Within r²SCAN+rVV10, the (010) surface of ordered Ga₀.₅Al₀.₅N (space group Pna2₁) is found to have a specific surface energy of 2.45 J/m^2.
Within r2SCAN, the (111̄) surface of Na₈SrZnW₂N₈ (space group C2) (remark: may be polar) is found to have a specific surface energy of 0.68 J/m^2.
Within r²SCAN+rVV10, the (102̄) surface of PtSbI (space group P2₁/m) is found to have a specific surface energy of 0.21 J/m^2.
Within r2SCAN, the (112̄0) surface of Ni₄Ga₃Si (space group R3) (spin-unpolarized) is found to have a specific surface energy of 1.62 J/m^2.
Within r2SCAN, the (-211) surface of TlGa9(OH)10F20 (space group P-1) is found to have a specific surface energy of 0.59 J/m^2.
Within r2SCAN, the (001) surface of HfZrIr₂Sb₂ (space group P4̄m2) (remark: may be polar) is found to have a specific surface energy of 2.01 J/m^2.
Within r²SCAN+rVV10, the (100) surface of CsB₂C₄N (space group Amm2) is found to have a specific surface energy of 0.41 J/m^2.
Within r2SCAN, the (120) surface of SrHf₂(CN₂)₅ (space group Pmmm) is found to have a specific surface energy of 0.41 J/m^2.
The (011̄2) surface of Na₂ScSbSe₄ (space group R3̄m) was studied in r²SCAN+rVV10, where its specific surface energy equals 0.56 J/m^2.
The (001) surface of BaSrRu₂Rh₂As₄ (space group P4̄m2) was studied in r2SCAN, where its specific surface energy equals 0.67 J/m^2.
The (101) surface of scheelite-type CaMoO4 (space group I41/a) was studied in r2SCAN, where its specific surface energy equals 0.67 J/m^2.
The (101̄) surface of Sr₂Si₃O₈ (space group P2₁) was studied in r2SCAN, where its specific surface energy equals 1.04 J/m^2.
The (0001) surface of SnS₂ (space group P3̄) was studied in r²SCAN+rVV10, where its specific surface energy equals 0.11 J/m^2.
Within LDA, the (001) surface of ZrIrZn (space group Cmcm) is found to have a specific surface energy of 1.69 J/m^2.
The (110) surface of Li10RhIrPd8In12 (space group F-43m) was studied in r²SCAN+rVV10, where its specific surface energy equals 1.10 J/m^2.
The (103) surface of PaCo₂Si₂ (space group I4/mmm) was studied in r2SCAN, where its specific surface energy equals 1.88 J/m^2.